When Fe2CaSi3 in Cmcm is calculated with r2SCAN + spin-orbit coupling, the orbital moments (spins along a, Fe) is 0.038 μB and the orbital moments (spins along b, Fe) is 0.038 μB. When NiCr2V3 in P4/mmm is calculated with r2SCAN + spin-orbit coupling, the orbital moments (spins along c, Ni) is 0.018 μB, the orbital moments (spins along a, Cr) is -0.005 μB and the orbital moments (spins along a, Ni) is 0.017 μB. When Co5Fe2Ti in I4/mmm is calculated with r2SCAN + spin-orbit coupling, the orbital moments (spins along c, Ti) is -0.020 μB, the orbital moments (spins along c, Fe) is 0.052 μB, the orbital moments (spins along a, Ti) is -0.016 μB and the orbital moments (spins along a, Fe) is 0.051 μB. We ran r2SCAN + spin-orbit coupling on Co2NiPd6 in C2/m and found that its orbital moments (spins along [−0.19 0 1], Co) is 0.079 μB and its orbital moments (spins along [−0.19 0 1], Ni) is 0.064 μB. When Ir2VTi in Cmcm is calculated with r2SCAN + spin-orbit coupling, the orbital moments (spins along [0 −0.97 1], V) is 0.005 μB and the orbital moments (spins along [0 −0.97 1], Ir) is 0.006 μB. We ran r2SCAN + spin-orbit coupling on PtNi3 in Imm2 and found that its orbital moments (spins along c, Pt) is 0.087 μB and its orbital moments (spins along b, Pt) is 0.082 μB. When Zn4Ni5Mn in P4/mmm is calculated with r2SCAN + spin-orbit coupling, the orbital moments (spins along c, Mn) is 0.015 μB and the orbital moments (spins along a, Mn) is 0.014 μB. We ran r2SCAN + spin-orbit coupling on CuPt4Co in P4/mmm and found that its orbital moments (spins along c, Co) is 0.075 μB and its orbital moments (spins along [110], Co) is 0.040 μB. We ran r2SCAN + spin-orbit coupling on V4TaSb4 in I4/m and found that its orbital moments (spins along [0.16 1 0], V) is -0.041 μB and its orbital moments (spins along c, V) is -0.036 μB. When PtIrMnTa in Pmmm is calculated with r2SCAN + spin-orbit coupling, the orbital moments (spins along c, Ir) is 0.013 μB. We ran r2SCAN + spin-orbit coupling on ScFe2F9 in P-3m1 and found that its orbital moments (spins along c, Fe) is 0.011 μB and its orbital moments (spins along a, Fe) is 0.011 μB. When Sn2Al3MnSc3 in P-62m is calculated with r2SCAN + spin-orbit coupling, the orbital moments (spins along c, Mn) is 0.010 μB and the orbital moments (spins along a, Mn) is 0.018 μB. When Ir2CrTa in P4/mmm is calculated with r2SCAN + spin-orbit coupling, the orbital moments (spins along a, Cr) is 0.025 μB. When TiMg6Y in P4/mmm is calculated with r2SCAN + spin-orbit coupling, the orbital moments (spins along c, Y) is -0.013 μB, the orbital moments (spins along c, Ti) is -0.023 μB, the orbital moments (spins along a, Y) is -0.012 μB and the orbital moments (spins along a, Ti) is -0.020 μB. When Au4Pd3Ni in I4/mmm is calculated with r2SCAN + spin-orbit coupling, the orbital moments (spins along [0 1 −3], Ni) is 0.076 μB, the orbital moments (spins along [0 1 −3], Au) is 0.004 μB, the orbital moments (spins along a, Ni) is 0.070 μB and the orbital moments (spins along a, Au) is 0.003 μB. We ran r2SCAN + spin-orbit coupling on RhFe4 in I4/mmm and found that its orbital moments (spins along c, Rh) is 0.058 μB and its orbital moments (spins along a, Rh) is 0.061 μB. When Rh2CoSc4 in R-3m is calculated with r2SCAN + spin-orbit coupling, the orbital moments (spins along a, Co) is 0.048 μB, the orbital moments (spins along [0.50 1 0.27], Co) is 0.048 μB and the orbital moments (spins along [0.50 1 0.27], Rh) is 0.004 μB. We ran r2SCAN + spin-orbit coupling on FeHfB4 in Cmmm and found that its orbital moments (spins along [−0.11 1 0], Fe) is 0.034 μB. We ran r2SCAN + spin-orbit coupling on CuGdOSe in P4/nmm and found that its orbital moments (spins along c, Gd) is 0.019 μB and its orbital moments (spins along a, Gd) is 0.017 μB. When YHfCo10 in Pmmm is calculated with r2SCAN + spin-orbit coupling, the orbital moments (spins along a, Y) is -0.018 μB, the orbital moments (spins along a, Hf) is -0.039 μB, the orbital moments (spins along c, Y) is -0.015 μB and the orbital moments (spins along c, Hf) is -0.045 μB. We ran r2SCAN + spin-orbit coupling on Co3TiZr2 in Imma and found that its orbital moments (spins along c, Ti) is -0.018 μB and its orbital moments (spins along a, Ti) is -0.016 μB. We ran r2SCAN + spin-orbit coupling on Zn2FeV in I4/mmm and found that its orbital moments (spins along c, Fe) is 0.047 μB and its orbital moments (spins along a, Fe) is 0.043 μB. When CoMnB3 in Cmcm is calculated with r2SCAN + spin-orbit coupling, the orbital moments (spins along [140], Co) is 0.014 μB. When FeVSc in Imma is calculated with r2SCAN + spin-orbit coupling, the orbital moments (spins along a, Fe) is 0.048 μB and the orbital moments (spins along c, Fe) is 0.048 μB.